| formula | space group | case | functional | largest atomic spin magnetic moment [μ_B] |
|---|---|---|---|---|
| MnKCsF6 | F-43m | on the lattice of CsRbMnF6 | PBEsol+U | 2.526 |